the bcc W(110) / 4 atomic planes of Mo2N (fcc metal with ordered N in half of its octahedral holes)(001) / bcc W(110) junction, listed from the bottom up, matched at 8:3:8 surface cells, strained by up to 2.7%, each crystal's close-packed rows turned from the last one's by 8° then 8° | r2SCAN (remark: an idealized interface; a layer is distorted or partly rebuilt) | interplanar separation across the Mo₂N/upper W interface 2.25 Å | nearest-neighbor N-W distance (shortest) across the upper Mo₂N/W interface 2.13 Å | nearest-neighbor Mo-W distance (shortest) across the upper Mo₂N/W interface 2.50 Å
fcc Ir(111) / one sheet of 2H-TaS2 / fcc Ir(111) junction, listed from the bottom up, matched at 13:9:13 surface cells, strained by up to 1%, each crystal's close-packed rows turned from the last one's by 14° then 14°, the two leads twinned, taking the sheet's zigzag rows | r2SCAN+rVV10 (remark: an idealized interface) | interlayer spacing (between the 2H-TaS2 and the upper Ir) 2.26 Å | shortest S-Ir distance (between the 2H-TaS2 and the upper Ir) 2.31 Å | shortest Ta-Ir distance (between the 2H-TaS2 and the upper Ir) 3.72 Å
the bcc Mo(001) / Al-terminated CsCl-type NiAl(001) junction, listed from the bottom up, matched at 4:5 surface cells, strained by up to 0.8%, each crystal's close-packed rows turned from the last one's by 27° | r2SCAN (remark: an idealized interface) | interplanar distance across the Mo/NiAl interface (Mo lower, NiAl upper) 1.98 Å | interfacial Mo-Al bond length (shortest), lower Mo and upper NiAl 2.57 Å | interfacial Mo-Ni bond length (shortest), lower Mo and upper NiAl 3.43 Å
hcp Ru(0001) / 4 atomic planes of bcc Mo(110) / hcp Ru(0001) junction, written from the bottom layer up, lattice-matched with 15:14:15 surface cells, strains up to 1.8%, close-packed rows misoriented by 11° at the lower interface and 11° at the upper | r2SCAN (remark: an idealized interface) | interlayer distance between the lower Ru and Mo 2.28 Å | shortest Ru-Mo nearest-neighbor distance between the lower Ru slab and the Mo 2.45 Å
contact between (111)-oriented fcc Ir and (110)-oriented CsCl-type RhAl, bottom layer first, 15 lower to 8 upper surface cells, strain at most 1.6%, close-packed rows parallel | r2SCAN (remark: an idealized interface) | interplanar distance across the Ir/RhAl interface (Ir lower, RhAl upper) 2.25 Å | interfacial Ir-Al bond length (shortest), lower Ir and upper RhAl 2.54 Å | interfacial Ir-Rh bond length (shortest), lower Ir and upper RhAl 2.68 Å
MnP-type NiSi(010) / 4 atomic planes of bcc Mo(110) / MnP-type NiSi(010) junction, written from the bottom layer up, lattice-matched with 3:13:3 surface cells, strains up to 3.3%, close-packed rows misoriented by 1° at the lower interface and 1° at the upper | r2SCAN (remark: an idealized interface; a lower structure may exist) | interlayer spacing (between the Mo and the upper NiSi) 2.16 Å | d_min(Mo–Si) across the Mo/upper NiSi interface 2.47 Å | d_min(Mo–Ni) across the Mo/upper NiSi interface 2.45 Å